Relaxed structures from a DFT study of these cases:
- H2 adsorbed on β-Si3N4(0001) with 6.0 OH and 6.0 NH per nm², carrying the product of O-H* + Ru(PhEt)(Et-chd) → O-Ru(PhEt)(Et-chd·H)*
- the reaction Ru(PhEt)(Et-chd·H)* + H2 → RuH(PhEt)* + Et-chd·H2 on β-Si3N4(0001) with 6.0 OH and 6.0 NH per nm², carrying the product of O-H* + Ru(PhEt)(Et-chd) → O-Ru(PhEt)(Et-chd·H)*
- the reaction Ru(PhEt)(Et-chd·H)* + H2 → RuH(PhEt)(Et-chd·H)* + H* (with that H on an atom that held the fragment) on β-Si3N4(0001) with 6.0 OH and 6.0 NH per nm², carrying the product of O-H* + Ru(PhEt)(Et-chd) → O-Ru(PhEt)(Et-chd·H)*
- the reaction Ru(PhEt)(Et-chd·H)* + H2 → Ru(Et-chd·H)(H2)* + PhEt (with further changes of bonds) on β-Si3N4(0001) with 6.0 OH and 6.0 NH per nm², carrying the product of O-H* + Ru(PhEt)(Et-chd) → O-Ru(PhEt)(Et-chd·H)*

They can include metastable forms and reference structures, such as a clean host or a free molecule. Learned potentials proposed many of the starting structures, and made any amorphous part.

A slab (C16H60N60O9RuSi45), relaxed in r2SCAN+rVV10 with the first 60 atoms held:
191
Lattice="13.1581 0 0 -6.5791 11.3953 0 0 0 30" pbc="T T F"
H 10.907 0.976 6
H 6.859 1.361 6
H 1.971 1.461 6
H 4.328 4.775 6
H 0.28 5.159 6
H 8.55 5.26 6
H -2.251 8.573 6
H 6.859 8.958 6
H 1.971 9.058 6
H 4.546 1.866 6.36
H -0.657 2.727 6.36
H 9.269 3.005 6.359
H -2.033 5.664 6.36
H 5.922 6.525 6.36
H 2.689 6.803 6.359
H 4.546 9.463 6.36
H -0.657 10.323 6.36
H -3.89 10.602 6.359
N 8.772 0 7.197
Si 10.487 0.212 7.197
Si 7.731 1.379 7.197
Si 1.52 2.207 7.197
N -0.203 2.392 7.197
N 4.609 2.426 7.197
N 8.752 2.779 7.197
N 2.193 3.798 7.197
Si 3.908 4.011 7.197
Si 1.152 5.177 7.197
Si 8.099 6.006 7.197
N -1.97 6.225 7.197
N 6.376 6.191 7.197
N 2.173 6.577 7.197
N -4.386 7.597 7.197
Si -2.672 7.809 7.197
Si 7.731 8.975 7.197
Si 1.52 9.804 7.197
N -0.203 9.989 7.197
N 4.609 10.023 7.197
N -4.406 10.375 7.197
N 4.386 0 8.649
N 10.985 1.02 8.649
N 1.97 1.372 8.649
N 6.783 1.406 8.649
Si 5.059 1.591 8.649
Si -1.152 2.42 8.649
Si 9.251 3.586 8.649
N -2.193 3.799 8.649
N 4.406 4.818 8.649
N 0.203 5.205 8.649
N 8.549 5.171 8.649
Si -1.52 5.389 8.649
Si 5.427 6.218 8.649
Si 2.672 7.384 8.649
N 4.386 7.597 8.649
N -2.173 8.617 8.649
N 1.97 8.969 8.649
N 6.782 9.003 8.649
Si 5.059 9.188 8.649
Si -1.152 10.017 8.649
Si -3.908 11.183 8.649
N 8.771 0.001 10.127
Si 10.493 0.195 10.095
Si 7.738 1.392 10.098
Si 1.515 2.204 10.128
N -0.214 2.392 10.095
N 4.617 2.414 10.096
N 8.764 2.791 10.097
N 2.196 3.8 10.126
Si 3.914 3.999 10.1
Si 1.163 5.187 10.093
Si 8.082 6.008 10.097
N -1.968 6.211 10.091
N 6.355 6.184 10.101
N 2.184 6.591 10.097
N -4.386 7.595 10.119
Si -2.668 7.799 10.099
Si 7.737 8.985 10.099
Si 1.501 9.807 10.097
N -0.223 9.994 10.1
N 4.612 10.002 10.099
N -4.398 10.39 10.103
N 11.002 0.986 11.546
Si -1.16 2.4 11.548
N 0.218 5.231 11.54
Si -1.506 5.381 11.543
N 6.792 8.969 11.541
N 4.38 0.008 11.636
N 1.946 1.398 11.604
N 6.8 1.44 11.554
Si 5.072 1.587 11.556
Si 9.248 3.608 11.554
N -2.191 3.793 11.64
N 4.411 4.788 11.561
N 8.516 5.174 11.551
Si 5.412 6.199 11.564
Si 2.666 7.406 11.554
N -2.169 8.596 11.552
N 1.939 8.975 11.551
Si 5.084 9.171 11.555
Si -1.179 10.012 11.559
Si -3.932 11.211 11.574
N 4.382 7.591 11.657
N -2.045 6.222 12.939
N -4.459 10.361 12.943
Si 10.477 0.212 13.01
Si 7.741 1.37 13.014
N -0.193 2.442 12.973
N 4.547 2.43 12.97
N 8.783 2.733 12.963
Si 3.866 4.008 13.023
Si 1.155 5.167 13.001
Si 8.115 6.025 13.016
N 6.406 6.219 12.978
N 2.196 6.531 12.959
Si -2.685 7.824 13.024
Si 7.737 8.977 13.016
Si 1.53 9.821 13.013
N -0.17 10.037 12.96
N 4.562 10.026 12.962
Si 1.518 2.169 13.145
N 8.777 0.004 13.163
N 2.169 3.797 13.19
N -4.386 7.607 13.158
H -0.496 3.236 13.53
H 4.035 1.797 13.587
H 9.564 2.629 13.609
H -2.524 5.601 13.591
H 2.973 6.434 13.611
H 6.111 6.956 13.619
H 4.095 9.401 13.618
H -0.492 10.734 13.631
H -4.492 11.002 13.748
H 11.878 1.465 14.069
H -0.622 5.85 14.064
H 5.99 1.961 14.156
H 8.458 4.223 14.199
H 5.282 5.201 14.181
H 1.87 8.022 14.205
H -1.212 8.944 14.163
H 6.021 9.588 14.211
O 10.995 1.086 14.291
O 6.762 1.386 14.318
O 4.378 4.862 14.326
O 8.629 5.174 14.314
O 0.128 5.252 14.27
O -2.09 8.564 14.337
O 2.033 8.975 14.319
O 6.751 8.954 14.324
O 1.931 1.312 14.43
H 4.158 0.08 14.478
H -0.379 3.424 15.354
H -4.074 10.124 15.388
C 4.249 0.038 15.563
H 4.493 2.273 15.692
H -1.305 11.102 15.777
H 3.556 6.616 16.047
C -3.357 10.441 16.14
C 4.085 1.401 16.2
H 12.093 1.254 16.308
C 0.077 3.09 16.269
H 3.257 7.266 16.256
H 1.325 4.841 16.401
H -2.856 9.528 16.478
Ru 1.936 1.68 16.653
C -0.334 1.851 16.833
C 1.047 3.899 16.847
H 6.19 10.281 17.029
C -4.036 11.119 17.285
H 4.62 10.986 17.422
C 3.972 1.489 17.592
H 6.629 2.03 17.713
H -4.851 10.542 17.715
H 4.615 3.521 17.762
C 5.538 10.584 17.852
C 1.704 3.368 17.981
C 0.178 1.421 18.069
C 3.608 0.191 18.272
C 4.633 2.599 18.351
H 2.515 3.922 18.432
H 5.272 9.69 18.417
H -2.123 10.888 18.371
C 1.226 2.19 18.637
C 6.087 2.212 18.644
C 12.807 0.2 18.761
H 6.14 1.305 19.249
H 6.596 3.01 19.187
H 3.219 0.374 19.277
H 4.118 2.793 19.299
H -6.109 11.121 19.308
H 12.104 0.546 19.528
H 1.683 1.868 19.564

A slab (C16H60N60O9RuSi45), relaxed in r2SCAN+rVV10 with the first 60 atoms held:
191
Lattice="13.1581 0 0 -6.5791 11.3953 0 0 0 30" pbc="T T F"
H 10.907 0.976 6
H 6.859 1.361 6
H 1.971 1.461 6
H 4.328 4.775 6
H 0.28 5.159 6
H 8.55 5.26 6
H -2.251 8.573 6
H 6.859 8.958 6
H 1.971 9.058 6
H 4.546 1.866 6.36
H -0.657 2.727 6.36
H 9.269 3.005 6.359
H -2.033 5.664 6.36
H 5.922 6.525 6.36
H 2.689 6.803 6.359
H 4.546 9.463 6.36
H -0.657 10.323 6.36
H -3.89 10.602 6.359
N 8.772 0 7.197
Si 10.487 0.212 7.197
Si 7.731 1.379 7.197
Si 1.52 2.207 7.197
N -0.203 2.392 7.197
N 4.609 2.426 7.197
N 8.752 2.779 7.197
N 2.193 3.798 7.197
Si 3.908 4.011 7.197
Si 1.152 5.177 7.197
Si 8.099 6.006 7.197
N -1.97 6.225 7.197
N 6.376 6.191 7.197
N 2.173 6.577 7.197
N -4.386 7.597 7.197
Si -2.672 7.809 7.197
Si 7.731 8.975 7.197
Si 1.52 9.804 7.197
N -0.203 9.989 7.197
N 4.609 10.023 7.197
N -4.406 10.375 7.197
N 4.386 0 8.649
N 10.985 1.02 8.649
N 1.97 1.372 8.649
N 6.783 1.406 8.649
Si 5.059 1.591 8.649
Si -1.152 2.42 8.649
Si 9.251 3.586 8.649
N -2.193 3.799 8.649
N 4.406 4.818 8.649
N 0.203 5.205 8.649
N 8.549 5.171 8.649
Si -1.52 5.389 8.649
Si 5.427 6.218 8.649
Si 2.672 7.384 8.649
N 4.386 7.597 8.649
N -2.173 8.617 8.649
N 1.97 8.969 8.649
N 6.782 9.003 8.649
Si 5.059 9.188 8.649
Si -1.152 10.017 8.649
Si -3.908 11.183 8.649
N 8.772 0 10.125
Si 10.494 0.197 10.097
Si 7.739 1.392 10.099
Si 1.512 2.211 10.109
N -0.217 2.396 10.101
N 4.617 2.415 10.096
N 8.767 2.79 10.099
N 2.195 3.804 10.12
Si 3.914 3.999 10.098
Si 1.161 5.189 10.094
Si 8.083 6.006 10.098
N -1.967 6.208 10.095
N 6.357 6.187 10.1
N 2.184 6.592 10.098
N -4.385 7.593 10.119
Si -2.666 7.798 10.101
Si 7.737 8.981 10.097
Si 1.501 9.806 10.098
N -0.223 9.993 10.101
N 4.613 10.004 10.1
N -4.397 10.384 10.098
N 11.001 0.991 11.549
N 0.217 5.229 11.542
N 6.79 8.969 11.539
N 4.382 0.007 11.64
N 1.958 1.395 11.563
N 6.798 1.437 11.552
Si 5.073 1.588 11.557
Si -1.154 2.402 11.566
Si 9.249 3.604 11.56
N 4.415 4.791 11.556
N 8.52 5.171 11.551
Si -1.506 5.384 11.554
Si 5.414 6.202 11.564
Si 2.663 7.405 11.56
N -2.168 8.594 11.555
N 1.938 8.974 11.552
Si 5.081 9.173 11.557
Si -1.178 10.009 11.563
Si -3.925 11.205 11.561
N -2.188 3.793 11.66
N 4.381 7.592 11.662
N -4.452 10.343 12.923
Si 10.467 0.214 13.008
Si 7.731 1.365 13.017
N -0.17 2.419 12.991
N 4.559 2.434 12.973
N 8.769 2.733 12.97
Si 3.88 4.013 13.017
Si 1.153 5.161 13.003
Si 8.116 6.018 13.017
N -2.035 6.234 12.952
N 6.408 6.212 12.977
N 2.184 6.534 12.967
Si -2.69 7.831 13.031
Si 7.733 8.968 13.011
Si 1.526 9.817 13.016
N -0.175 10.027 12.968
N 4.564 10.032 12.965
Si 1.548 2.18 13.07
N 8.769 0 13.156
N 2.181 3.801 13.162
N 8.768 7.6 13.158
H 4.025 1.807 13.583
H 9.552 2.622 13.615
H -0.459 3.176 13.613
H -2.512 5.611 13.603
H 2.963 6.429 13.616
H 6.111 6.942 13.626
H 4.093 9.407 13.621
H -0.491 10.73 13.637
H -4.37 10.934 13.753
H 11.831 1.47 14.127
H -0.609 5.79 14.114
H 5.977 1.943 14.168
H 8.459 4.215 14.192
H 5.272 5.199 14.213
H 1.87 8.023 14.211
H -1.253 8.959 14.212
H 6.018 9.584 14.207
O 10.944 1.093 14.299
O 2.105 1.322 14.306
O 6.746 1.36 14.318
O 4.362 4.871 14.327
O 0.139 5.182 14.282
O 8.632 5.166 14.315
O 2.04 8.975 14.32
O 6.754 8.959 14.324
O -2.144 8.598 14.354
H 4.217 0.085 14.779
H -4.088 10.094 15.472
H 0.057 1.599 15.646
C 4.136 0.092 15.867
H 0.224 0.764 15.884
H 4.275 2.332 15.857
H -1.454 11.203 16.249
Ru 1.622 1.594 16.328
H 10.835 4.007 16.3
C -3.525 10.481 16.318
C 3.818 1.486 16.371
H -0.037 4.853 16.63
H 4.172 10.729 16.676
C -1.587 3.397 16.814
H -3.066 9.601 16.787
H 5.849 10.21 16.853
C -0.311 3.873 16.99
H 10.177 1.787 17.176
C 11.191 2.139 17.327
C -4.425 11.175 17.301
C 4.915 10.377 17.394
H -5.279 10.589 17.636
C 3.398 1.686 17.688
C 0.655 3.096 17.69
H 3.795 3.785 17.812
H 4.581 9.416 17.789
C 12.089 1.353 18.01
H 1.508 3.617 18.098
C 0.271 1.824 18.204
H 5.925 2.563 18.306
C 3.014 0.403 18.394
C 11.679 0.002 18.526
C 3.788 2.908 18.467
H -2.694 11.174 18.649
H 0.831 1.369 19.008
H 10.736 0.093 19.073
C 5.177 2.721 19.085
H 5.846 11.031 19.237
H 2.484 0.6 19.326
H 3.068 3.099 19.27
H 5.466 3.598 19.665
H 5.197 1.856 19.751

A slab (C16H58N60O9RuSi45), relaxed in r2SCAN+rVV10 with the first 60 atoms held:
189
Lattice="13.1581 0 0 -6.5791 11.3953 0 0 0 30" pbc="T T F"
H 10.907 0.976 6
H 6.859 1.361 6
H 1.971 1.461 6
H 4.328 4.775 6
H 0.28 5.159 6
H 8.55 5.26 6
H -2.251 8.573 6
H 6.859 8.958 6
H 1.971 9.058 6
H 4.546 1.866 6.36
H -0.657 2.727 6.36
H 9.269 3.005 6.359
H -2.033 5.664 6.36
H 5.922 6.525 6.36
H 2.689 6.803 6.359
H 4.546 9.463 6.36
H -0.657 10.323 6.36
H -3.89 10.602 6.359
N 8.772 0 7.197
Si 10.487 0.212 7.197
Si 7.731 1.379 7.197
Si 1.52 2.207 7.197
N -0.203 2.392 7.197
N 4.609 2.426 7.197
N 8.752 2.779 7.197
N 2.193 3.798 7.197
Si 3.908 4.011 7.197
Si 1.152 5.177 7.197
Si 8.099 6.006 7.197
N -1.97 6.225 7.197
N 6.376 6.191 7.197
N 2.173 6.577 7.197
N -4.386 7.597 7.197
Si -2.672 7.809 7.197
Si 7.731 8.975 7.197
Si 1.52 9.804 7.197
N -0.203 9.989 7.197
N 4.609 10.023 7.197
N -4.406 10.375 7.197
N 4.386 0 8.649
N 10.985 1.02 8.649
N 1.97 1.372 8.649
N 6.783 1.406 8.649
Si 5.059 1.591 8.649
Si -1.152 2.42 8.649
Si 9.251 3.586 8.649
N -2.193 3.799 8.649
N 4.406 4.818 8.649
N 0.203 5.205 8.649
N 8.549 5.171 8.649
Si -1.52 5.389 8.649
Si 5.427 6.218 8.649
Si 2.672 7.384 8.649
N 4.386 7.597 8.649
N -2.173 8.617 8.649
N 1.97 8.969 8.649
N 6.782 9.003 8.649
Si 5.059 9.188 8.649
Si -1.152 10.017 8.649
Si -3.908 11.183 8.649
N 8.77 0.001 10.126
Si 10.493 0.195 10.095
Si 7.737 1.392 10.099
Si 1.515 2.204 10.128
N -0.214 2.392 10.095
N 4.617 2.414 10.096
N 8.764 2.791 10.097
N 2.196 3.8 10.126
Si 3.914 3.999 10.1
Si 1.163 5.186 10.093
Si 8.082 6.008 10.097
N -1.968 6.211 10.091
N 6.355 6.184 10.101
N 2.185 6.59 10.096
N -4.386 7.595 10.117
Si -2.668 7.799 10.099
Si 7.737 8.985 10.099
Si 1.501 9.806 10.097
N -0.223 9.994 10.1
N 4.612 10.002 10.099
N -4.398 10.389 10.103
N 11.002 0.986 11.546
Si -1.16 2.4 11.548
N 0.217 5.232 11.539
Si -1.506 5.381 11.543
N 6.792 8.969 11.541
N 4.381 0.009 11.637
N 1.946 1.398 11.604
N 6.8 1.44 11.555
Si 5.072 1.588 11.557
Si 9.248 3.608 11.554
N -2.19 3.793 11.64
N 4.411 4.788 11.561
N 8.517 5.173 11.551
Si 5.412 6.199 11.564
Si 2.666 7.406 11.554
N -2.168 8.596 11.552
N 1.939 8.974 11.551
Si 5.084 9.171 11.555
Si -1.178 10.012 11.559
Si -3.932 11.211 11.574
N 4.383 7.591 11.657
N -2.045 6.222 12.939
N -4.459 10.361 12.943
Si 10.478 0.212 13.01
Si 7.742 1.369 13.014
N -0.193 2.441 12.974
N 4.549 2.433 12.972
N 8.783 2.733 12.963
Si 3.865 4.011 13.023
Si 1.154 5.167 13
Si 8.115 6.025 13.016
N 6.407 6.218 12.978
N 2.196 6.531 12.96
Si -2.685 7.824 13.024
Si 7.737 8.977 13.016
Si 1.531 9.82 13.014
N -0.169 10.036 12.96
N 4.563 10.026 12.962
Si 1.519 2.168 13.144
N 8.778 0.003 13.164
N 2.168 3.797 13.188
N -4.386 7.607 13.158
H -0.496 3.235 13.531
H 4.036 1.8 13.589
H 9.565 2.629 13.61
H -2.524 5.601 13.591
H 2.978 6.424 13.605
H 6.112 6.954 13.62
H 4.095 9.401 13.617
H -0.491 10.733 13.631
H -4.491 11.001 13.748
H 11.879 1.464 14.07
H -0.624 5.849 14.063
H 5.99 1.961 14.156
H 8.458 4.223 14.198
H 5.273 5.205 14.192
H 1.87 8.017 14.193
H -1.212 8.943 14.163
H 6.022 9.588 14.211
O 10.996 1.085 14.292
O 6.763 1.386 14.318
O 4.366 4.871 14.326
O 8.63 5.174 14.314
O 0.127 5.252 14.269
O -2.09 8.563 14.337
O 2.035 8.969 14.316
O 6.751 8.954 14.324
O 1.933 1.312 14.43
H 4.156 0.073 14.472
H -0.365 3.425 15.355
H -4.077 10.124 15.392
C 4.251 0.033 15.558
H 4.496 2.268 15.68
H -1.304 11.096 15.77
C -3.355 10.439 16.14
C 4.091 1.398 16.192
H 12.1 1.26 16.316
C 0.09 3.092 16.27
H 1.344 4.84 16.396
H -2.855 9.525 16.476
Ru 1.944 1.681 16.654
C -0.325 1.857 16.838
C 1.062 3.901 16.847
H 6.197 10.282 17.043
C -4.027 11.121 17.288
H 4.63 10.995 17.429
C 3.985 1.489 17.584
H 6.642 2.054 17.662
H 4.622 3.524 17.749
H -4.841 10.545 17.724
C 5.546 10.591 17.863
C 1.719 3.37 17.981
C 0.188 1.428 18.073
C 3.622 0.193 18.269
C 4.653 2.601 18.336
H 2.533 3.923 18.43
H 5.274 9.702 18.432
H -2.109 10.889 18.365
C 1.239 2.195 18.639
C 6.114 2.221 18.603
C 12.817 0.208 18.769
H 6.625 3.016 19.148
H 6.182 1.307 19.196
H 3.238 0.38 19.274
H 4.151 2.79 19.291
H -6.1 11.129 19.316
H 12.115 0.558 19.536
H 1.696 1.873 19.567

A slab (C8H50N60O9RuSi45), relaxed in r2SCAN+rVV10 with the first 60 atoms held:
173
Lattice="13.1581 0 0 -6.5791 11.3953 0 0 0 30" pbc="T T F"
H 10.907 0.976 6
H 6.859 1.361 6
H 1.971 1.461 6
H 4.328 4.775 6
H 0.28 5.159 6
H 8.55 5.26 6
H -2.251 8.573 6
H 6.859 8.958 6
H 1.971 9.058 6
H 4.546 1.866 6.36
H -0.657 2.727 6.36
H 9.269 3.005 6.359
H -2.033 5.664 6.36
H 5.922 6.525 6.36
H 2.689 6.803 6.359
H 4.546 9.463 6.36
H -0.657 10.323 6.36
H -3.89 10.602 6.359
N 8.772 0 7.197
Si 10.487 0.212 7.197
Si 7.731 1.379 7.197
Si 1.52 2.207 7.197
N -0.203 2.392 7.197
N 4.609 2.426 7.197
N 8.752 2.779 7.197
N 2.193 3.798 7.197
Si 3.908 4.011 7.197
Si 1.152 5.177 7.197
Si 8.099 6.006 7.197
N -1.97 6.225 7.197
N 6.376 6.191 7.197
N 2.173 6.577 7.197
N -4.386 7.597 7.197
Si -2.672 7.809 7.197
Si 7.731 8.975 7.197
Si 1.52 9.804 7.197
N -0.203 9.989 7.197
N 4.609 10.023 7.197
N -4.406 10.375 7.197
N 4.386 0 8.649
N 10.985 1.02 8.649
N 1.97 1.372 8.649
N 6.783 1.406 8.649
Si 5.059 1.591 8.649
Si -1.152 2.42 8.649
Si 9.251 3.586 8.649
N -2.193 3.799 8.649
N 4.406 4.818 8.649
N 0.203 5.205 8.649
N 8.549 5.171 8.649
Si -1.52 5.389 8.649
Si 5.427 6.218 8.649
Si 2.672 7.384 8.649
N 4.386 7.597 8.649
N -2.173 8.617 8.649
N 1.97 8.969 8.649
N 6.782 9.003 8.649
Si 5.059 9.188 8.649
Si -1.152 10.017 8.649
Si -3.908 11.183 8.649
N 8.772 0.001 10.125
Si 10.494 0.198 10.099
Si 7.74 1.392 10.099
Si 1.511 2.213 10.101
N -0.217 2.397 10.099
N 4.618 2.414 10.097
N 8.769 2.789 10.099
N 2.194 3.805 10.116
Si 3.914 3.998 10.097
Si 1.16 5.19 10.095
Si 8.084 6.006 10.098
N -1.966 6.208 10.098
N 6.358 6.19 10.099
N 2.182 6.593 10.1
N -4.384 7.593 10.118
Si -2.665 7.798 10.101
Si 7.738 8.981 10.096
Si 1.501 9.807 10.098
N -0.223 9.994 10.102
N 4.612 10.004 10.099
N -4.396 10.383 10.099
N 1.964 1.394 11.547
N 4.417 4.792 11.55
N 0.217 5.231 11.546
N 8.52 5.169 11.55
N 6.789 8.972 11.537
N 4.384 0.007 11.646
N 11.003 0.991 11.553
N 6.802 1.435 11.553
Si 5.076 1.588 11.56
Si -1.153 2.403 11.566
Si 9.251 3.603 11.56
Si -1.505 5.388 11.56
Si 5.414 6.203 11.561
Si 2.659 7.407 11.562
N -2.167 8.595 11.556
N 1.938 8.977 11.554
Si 5.08 9.173 11.555
Si -1.176 10.009 11.565
Si -3.923 11.203 11.564
N -2.186 3.795 11.663
N 4.378 7.591 11.662
N -4.453 10.338 12.926
Si 10.478 0.214 13.018
Si 7.736 1.365 13.018
Si 1.559 2.193 13.039
N -0.158 2.416 12.98
N 4.566 2.44 12.974
N 8.775 2.731 12.969
Si 3.888 4.019 13.012
Si 1.151 5.162 13.005
Si 8.113 6.014 13.015
N -2.023 6.243 12.962
N 6.406 6.212 12.974
N 2.172 6.542 12.974
Si -2.697 7.832 13.029
Si 7.732 8.962 13.008
Si 1.529 9.82 13.019
N -0.173 10.028 12.971
N 4.565 10.027 12.966
N 2.189 3.808 13.14
N 8.765 7.594 13.15
N 8.777 0.003 13.162
H 4.058 1.815 13.606
H 9.551 2.633 13.622
H -0.449 3.164 13.61
H -2.495 5.621 13.618
H 2.952 6.434 13.621
H 6.111 6.942 13.623
H 4.085 9.403 13.614
H -0.49 10.732 13.637
H -4.296 10.874 13.779
H 11.876 1.43 14.146
H 5.996 1.964 14.188
H 8.454 4.221 14.215
H 5.261 5.209 14.226
H -0.577 5.756 14.205
H 1.867 8.028 14.216
H -1.297 8.978 14.247
H 6.003 9.555 14.187
O 10.98 1.075 14.315
O 2.099 1.334 14.283
O 6.751 1.36 14.319
O 4.347 4.888 14.32
O 0.163 5.131 14.312
O 8.629 5.173 14.318
O 6.747 8.94 14.317
O 2.043 8.979 14.323
O -2.193 8.623 14.359
H 1.935 3.388 15.68
H -1.685 11.287 15.652
H -6.347 11.122 15.979
H -3.914 10.341 16.12
H 1.256 3.285 16.202
Ru 2.084 1.779 16.283
H 3.413 2.556 16.436
H -1.775 9.779 16.562
C -1.432 10.812 16.603
H -0.346 10.812 16.692
C -4.38 11.052 16.795
C -5.88 10.933 16.956
H 7.013 9.895 17.183
C 3.031 0.381 17.664
H 12.291 0.833 17.713
C 4.518 0.175 17.76
H 4.993 1.152 17.878
C 0.134 0.51 18.004
C 1.053 1.703 18.162
C 2.433 1.493 18.363
H 0.618 2.605 18.579
H -1.877 11.03 18.698
H 3.059 2.173 18.925
H 0.036 0.015 18.977

A slab (C8H50N60O9RuSi45), relaxed in r2SCAN+rVV10 with the first 60 atoms held:
173
Lattice="13.1581 0 0 -6.5791 11.3953 0 0 0 30" pbc="T T F"
H 10.907 0.976 6
H 6.859 1.361 6
H 1.971 1.461 6
H 4.328 4.775 6
H 0.28 5.159 6
H 8.55 5.26 6
H -2.251 8.573 6
H 6.859 8.958 6
H 1.971 9.058 6
H 4.546 1.866 6.36
H -0.657 2.727 6.36
H 9.268 3.005 6.359
H -2.033 5.664 6.36
H 5.922 6.525 6.36
H 2.69 6.803 6.359
H 4.546 9.463 6.36
H -0.657 10.323 6.36
H -3.89 10.602 6.359
N 8.772 0 7.197
Si 10.487 0.212 7.197
Si 7.731 1.378 7.197
Si 1.52 2.207 7.197
N -0.203 2.392 7.197
N 4.609 2.426 7.197
N 8.752 2.779 7.197
N 2.193 3.798 7.197
Si 3.908 4.011 7.197
Si 1.152 5.177 7.197
Si 8.099 6.006 7.197
N -1.97 6.225 7.197
N 6.376 6.19 7.197
N 2.173 6.577 7.197
N -4.386 7.597 7.197
Si -2.672 7.809 7.197
Si 7.731 8.975 7.197
Si 1.52 9.804 7.197
N -0.203 9.989 7.197
N 4.609 10.023 7.197
N -4.406 10.375 7.197
N 4.386 0 8.649
N 10.985 1.02 8.649
N 1.97 1.372 8.649
N 6.782 1.406 8.649
Si 5.059 1.591 8.649
Si -1.152 2.42 8.649
Si 9.251 3.586 8.649
N -2.193 3.798 8.649
N 4.406 4.818 8.649
N 0.203 5.205 8.649
N 8.549 5.171 8.649
Si -1.52 5.39 8.649
Si 5.427 6.218 8.649
Si 2.672 7.384 8.649
N 4.386 7.597 8.649
N -2.173 8.617 8.649
N 1.97 8.969 8.649
N 6.782 9.003 8.649
Si 5.059 9.188 8.649
Si -1.152 10.017 8.649
Si -3.908 11.183 8.649
N 8.772 0.001 10.125
Si 10.494 0.198 10.1
Si 7.739 1.392 10.099
Si 1.511 2.213 10.101
N -0.217 2.397 10.1
N 4.618 2.414 10.098
N 8.769 2.789 10.1
N 2.194 3.805 10.116
Si 3.914 3.998 10.097
Si 1.16 5.191 10.096
Si 8.084 6.006 10.098
N -1.967 6.208 10.098
N 6.358 6.19 10.099
N 2.182 6.593 10.101
N -4.384 7.593 10.118
Si -2.666 7.798 10.102
Si 7.738 8.981 10.097
Si 1.501 9.807 10.099
N -0.223 9.994 10.103
N 4.612 10.004 10.1
N -4.396 10.383 10.1
N 1.964 1.394 11.548
N 4.416 4.793 11.55
N 0.217 5.231 11.547
N 8.52 5.169 11.55
N 6.789 8.973 11.538
N 4.384 0.008 11.647
N 11.003 0.991 11.554
N 6.801 1.435 11.554
Si 5.076 1.588 11.56
Si -1.153 2.403 11.566
Si 9.251 3.603 11.56
Si -1.506 5.388 11.561
Si 5.414 6.204 11.562
Si 2.659 7.407 11.563
N -2.167 8.595 11.556
N 1.938 8.977 11.554
Si 5.08 9.173 11.556
Si -1.176 10.009 11.566
Si -3.923 11.203 11.565
N -2.186 3.795 11.663
N 4.378 7.591 11.662
N -4.453 10.338 12.927
Si 10.478 0.214 13.018
Si 7.736 1.365 13.018
Si 1.558 2.193 13.039
N -0.158 2.416 12.98
N 4.567 2.442 12.974
N 8.774 2.732 12.97
Si 3.888 4.019 13.012
Si 1.151 5.162 13.006
Si 8.113 6.014 13.015
N -2.025 6.242 12.962
N 6.406 6.21 12.975
N 2.172 6.542 12.974
Si -2.697 7.832 13.029
Si 7.732 8.963 13.009
Si 1.529 9.82 13.02
N -0.173 10.027 12.971
N 4.564 10.027 12.966
N 2.189 3.809 13.14
N 8.764 7.594 13.15
N 8.777 0.003 13.163
H 4.061 1.817 13.606
H 9.551 2.633 13.622
H -0.45 3.163 13.611
H -2.496 5.62 13.618
H 2.953 6.434 13.622
H 6.111 6.941 13.623
H 4.084 9.403 13.615
H -0.49 10.731 13.638
H -4.298 10.875 13.78
H 11.876 1.428 14.149
H 5.997 1.965 14.188
H 8.455 4.222 14.215
H 5.26 5.209 14.227
H -0.578 5.755 14.207
H 1.867 8.028 14.216
H -1.298 8.977 14.248
H 6.003 9.556 14.188
O 10.979 1.075 14.315
O 2.096 1.335 14.285
O 6.751 1.36 14.32
O 4.346 4.888 14.321
O 0.163 5.131 14.313
O 8.629 5.173 14.319
O 6.747 8.941 14.318
O 2.043 8.979 14.323
O -2.194 8.622 14.359
H -1.672 11.272 15.649
H 1.992 3.398 15.674
H -6.341 11.091 16.01
H -3.908 10.344 16.13
H 1.319 3.309 16.202
Ru 2.122 1.786 16.282
H 3.463 2.54 16.43
H -1.773 9.767 16.563
C -1.419 10.797 16.6
H -0.332 10.786 16.683
C -4.364 11.063 16.804
C -5.862 10.941 16.987
H 7.043 9.911 17.256
C 3.058 0.387 17.668
H 12.326 0.887 17.699
C 4.543 0.168 17.758
H 5.028 1.142 17.872
C 0.158 0.55 18.009
C 1.095 1.73 18.161
C 2.472 1.505 18.364
H 0.67 2.64 18.573
H -1.852 11.023 18.696
H 3.105 2.182 18.923
H 0.036 0.076 18.99
